First-principles data

## ordered Al0.5Ga3.5C3 [Pm, no. 6]
r²SCAN0 results
remark: doubtful: it includes the strain energy of another functional's geometry
mixing energy relative to Al4C3 and Ga4C3 in the R-3m structure: 5.434 meV/atom